Simulation summary

CoIr7Sc4 (#12), under uniaxial strain of +2.4% in the [001] direction by PBE (remark: doubtful: it includes the strain energy of another functional's geometry) -> energy relative to the unstrained cell -0.046 meV/atom
In6Se7 (P21/m), +1.6% uniaxial strain along [010] by PET-OMat-S (machine-learned potential) -> energy relative to the unstrained cell 1.094 meV/atom, uniaxial stress, positive in tension 0.795 GPa
O4SiSn (#5), under uniaxial strain of -0.8% in the [010] direction by PBEsol -> energy relative to the unstrained cell 0.178 meV/atom, uniaxial stress, positive in tension -0.253 GPa
AuSbSn8 (#21), -2.4% (001) biaxial strain, out-of-plane dimension fixed by PET-OMAD-S (machine-learned potential) -> energy relative to the unstrained cell 11.79 meV/atom, mean in-plane stress, positive in tension -3.154 GPa
CSi3 (#156), +1% (0001) biaxial strain, out-of-plane dimension fixed by Tersoff (force field) -> energy relative to the unstrained cell 2.059 meV/atom, mean in-plane stress, positive in tension 2.250 GPa
Al5As4P (#82), -4.5% (001) biaxial strain, out-of-plane dimension fixed by PBE -> energy relative to the unstrained cell 50.94 meV/atom, mean in-plane stress, positive in tension -8.623 GPa
FeNiPdPt (#47), +2.4% equibiaxial strain in (100) by PET-OMat-S (machine-learned potential) -> energy relative to the unstrained cell 9.822 meV/atom, mean in-plane stress, positive in tension 4.447 GPa
CsI8Rb (#7), -1% equibiaxial strain in (001) by PET-MAD-S 1.6 (machine-learned potential) -> energy relative to the unstrained cell 0.389 meV/atom, mean in-plane stress, positive in tension -0.143 GPa
Se5Te (#5), +1.5% (010) biaxial strain, out-of-plane dimension fixed by PBEsol -> energy relative to the unstrained cell 3.003 meV/atom, mean in-plane stress, positive in tension 1.309 GPa
W2Mo3 (C2/m), +2% uniaxial strain along [001], other dimensions held by EAM (force field) -> energy relative to the unstrained cell 8.738 meV/atom, uniaxial stress, positive in tension 8.656 GPa
MoSTe, sheet, +1.5% biaxial strain in its plane by PET-MAD-S 1.6 (machine-learned potential) -> energy relative to the unstrained cell 5.562 meV/atom, mean in-plane stress, positive in tension 1.786 N/m
Ca2F6Sr (#139), +2% equibiaxial strain in (001) by PET-MAD-S 1.6 (machine-learned potential) -> energy relative to the unstrained cell 5.851 meV/atom, mean in-plane stress, positive in tension 3.175 GPa
AsIn2N (#115), -2% equibiaxial strain in (001) by PET-MAD-S 1.6 (machine-learned potential) -> energy relative to the unstrained cell 5.675 meV/atom, mean in-plane stress, positive in tension -2.158 GPa
HfO4Zr (#65), +3% equibiaxial strain in (001) by SCAN -> energy relative to the unstrained cell 23.92 meV/atom, mean in-plane stress, positive in tension 10.39 GPa
rhombohedral S2W, -2.25% equibiaxial strain in (0001) by PET-OMat-S+D3(BJ) (machine-learned potential) -> energy relative to the unstrained cell 16.43 meV/atom, mean in-plane stress, positive in tension -6.812 GPa
Ir2Pb2Tl (#164), under uniaxial strain of +2.4% in the [0001] direction by RPBE (remark: doubtful: it includes the strain energy of another functional's geometry) -> energy relative to the unstrained cell -1.747 meV/atom